DFT results

DFT-LDA run on BaCrF6 (space group Fm-3m, No. 225) finished: magnetization M = 0.25 μB/atom
optB88-vdW+SOC run on Mn2PtPdNi4 (space group Pmm2, No. 25) finished: magnetization M = 1.20 μB/atom
optB86b-vdW run on ZnNi5 (space group Cmmm) finished: magnetization M = 0.31 μB/atom
DFT (PBEsol) run on ErLa2O4Cl (space group P4/mmm, No. 123) (remark: not the ground state; doubtful: a reported test of magnetic order or of stability may not show what is said of it) finished: magnetization M = 0.38 μB/atom
SOGGA run on K6Fe2O5 (space group Cm) finished: magnetization M = 0.00 μB/atom
hybrid DFT (HSE06) run on Y2Co5P2 (space group P4/mmm, No. 123), (001) plane strained biaxially by +3% finished: magnetization M = 0.65 μB/atom
OFR2 run on MnAu5Sb (space group P4/mmm, No. 123) finished: magnetization M = 0.65 μB/atom
HISS run on CuFe2IO6 (space group R3, No. 146) (remark: not the ground state) finished: magnetization M = 1.00 μB/atom
DFT (PBEsol) run on NbMnGaC (space group P-6m2, No. 187) finished: magnetization M = 0.20 μB/atom
DFT (r2SCAN) run on Fe3In2B2 (space group Cmmm), spins alternating (100) planes finished: magnetization M = 0.00 μB/atom
DFT (PBEsol) run on Fe5Al3 (space group Immm, No. 71) finished: magnetization M = 0.08 μB/atom
N12 run on Ni6CuGe (space group P-6m2, No. 187), uniaxial [1-100] strain of +3%, laterally clamped finished: magnetization M = 0.14 μB/atom
MS1 run on VFeCoGa (space group F-43m, No. 216) finished: magnetization M = 0.25 μB/atom
DFT (r2SCAN) run on SrCuCrS3 (space group P21/m, No. 11), up-up-down-down antiferromagnetic order finished: magnetization M = 0.00 μB/atom
TASK run on MgMnSe2 (space group P-4m2, No. 115), (001) plane strained biaxially by +1% finished: magnetization M = 1.25 μB/atom
MGGAC run on Cr3GaTiSe8 (space group R3m, No. 160), UUD spin structure finished: magnetization M = 0.23 μB/atom
hybrid DFT (HSE06) run on Pb2FeTaO6 (space group Pmm2), +2% uniaxial strain along [001], other dimensions held (remark: not the ground state) finished: magnetization M = 0.50 μB/atom
DFT (r2SCAN) run on Ag4Co (space group Ibam, No. 72) finished: magnetization M = 0.38 μB/atom
DFT-LDA run on Mn2O3 (manganese(III) oxide) (space group R-3, No. 148), (0001) plane strained biaxially by -1% finished: magnetization M = 1.60 μB/atom
HSE06+D3(BJ) run on Ti2H3Br3 (space group Amm2) finished: magnetization M = 0.04 μB/atom
hybrid DFT (HSE06) run on BaLaFeTaO6 (space group I-4, No. 82), ε_[100] = -0.8%, uniaxial finished: magnetization M = 0.40 μB/atom
DFT (PBEsol) run on V4Mo3Fe (space group P4/mmm, No. 123) finished: magnetization M = 0.06 μB/atom
DFT (r2SCAN) run on La2MnRu3As4 (space group P-4m2, No. 115), in the La2MnCo3As4 lattice finished: magnetization M = 0.32 μB/atom
rev-vdW-DF2 run on VPt4Se10 (space group C2/m, No. 12) finished: magnetization M = 0.10 μB/atom